First-principles data

Cu3(SeO3)2Cl2 (space group No. 12) / r2SCAN+rVV10 (remark: without LO-TO splitting) / maximum zone-center phonon frequency (no LO-TO splitting): 844 1/cm
Li4Ca2MgSi2N6 (space group C2/m) / DFT (r2SCAN) (remark: without LO-TO splitting) / maximum zone-center phonon frequency (no LO-TO splitting): 839 1/cm
calcite-type FeBO3 / r2SCAN+U (remark: without LO-TO splitting) / maximum zone-center phonon frequency (no LO-TO splitting): 1228 1/cm
LiSr2Al(CN2)4 (space group No. 15) / DFT (r2SCAN) (remark: without LO-TO splitting) / maximum zone-center phonon frequency (no LO-TO splitting): 2265 1/cm
Mg14CoFeO16 (space group No. 123) / r2SCAN+U (remark: without LO-TO splitting) / maximum zone-center phonon frequency (no LO-TO splitting): 630 1/cm
In3GaO6 (space group No. 206) / DFT (r2SCAN) (remark: without LO-TO splitting) / maximum zone-center phonon frequency (no LO-TO splitting): 643 1/cm
FeTeS (space group Pmn21) / DFT (r2SCAN) (remark: without LO-TO splitting) / maximum zone-center phonon frequency (no LO-TO splitting): 365 1/cm
Gd(OH)2Cl (space group No. 11) / DFT (r2SCAN) (remark: without LO-TO splitting) / maximum zone-center phonon frequency (no LO-TO splitting): 3744 1/cm
double perovskite Sr2FeNbO6 (space group No. 87) / r2SCAN+U (remark: without LO-TO splitting) / maximum zone-center phonon frequency (no LO-TO splitting): 819 1/cm
BaUO4 (space group No. 57) / DFT (r2SCAN) (remark: without LO-TO splitting) / maximum zone-center phonon frequency (no LO-TO splitting): 755 1/cm
Ca2ScRuO6 (space group No. 14) / DFT (r2SCAN) (remark: without LO-TO splitting) / maximum zone-center phonon frequency (no LO-TO splitting): 764 1/cm
AgMnV2O7 (space group No. 5) / r2SCAN+U (remark: without LO-TO splitting) / maximum zone-center phonon frequency (no LO-TO splitting): 896 1/cm
SrCa2(PO4)2 (space group No. 166) / DFT (r2SCAN) (remark: has imaginary modes; without LO-TO splitting) / maximum zone-center phonon frequency (no LO-TO splitting): 1061 1/cm
SrBiCuS3 (space group No. 11) / DFT (r2SCAN) (remark: without LO-TO splitting) / maximum zone-center phonon frequency (no LO-TO splitting): 283 1/cm
Ba2SrTeO6 (space group No. 12) / DFT (r2SCAN) (remark: without LO-TO splitting) / maximum zone-center phonon frequency (no LO-TO splitting): 727 1/cm
Ti3GeO8 (space group No. 21) / DFT (r2SCAN) (remark: without LO-TO splitting) / maximum zone-center phonon frequency (no LO-TO splitting): 827 1/cm
B2SeS2 (space group No. 109) / DFT (r2SCAN) (remark: without LO-TO splitting) / maximum zone-center phonon frequency (no LO-TO splitting): 822 1/cm
AgCuSbO4 (space group No. 74) / DFT (r2SCAN) (remark: without LO-TO splitting) / maximum zone-center phonon frequency (no LO-TO splitting): 631 1/cm
Cs2PtH6 (space group No. 225) / DFT (r2SCAN) (remark: without LO-TO splitting) / maximum zone-center phonon frequency (no LO-TO splitting): 2125 1/cm
C5H5N2NaO4 (space group No. 2) / r2SCAN+rVV10 (remark: without LO-TO splitting) / maximum zone-center phonon frequency (no LO-TO splitting): 3612 1/cm
HfS3 (space group Cmcm) / r2SCAN+rVV10 (remark: without LO-TO splitting) / maximum zone-center phonon frequency (no LO-TO splitting): 529 1/cm [lab value: HfS3 (ZrSe3 type, P21/m): highest zone-centre phonon 525 cm⁻¹ (Bu mode, S-S pair stretch, infrared transmission)]
Sb4O5Cl2 (space group No. 14) / r2SCAN+rVV10 (remark: without LO-TO splitting) / maximum zone-center phonon frequency (no LO-TO splitting): 850 1/cm
AgSn2TeS3 (space group R-3m) / r2SCAN+rVV10 (remark: has imaginary modes; without LO-TO splitting) / maximum zone-center phonon frequency (no LO-TO splitting): 318 1/cm
Zn2SiO4 phase III / DFT (r2SCAN) (remark: without LO-TO splitting) / maximum zone-center phonon frequency (no LO-TO splitting): 1026 1/cm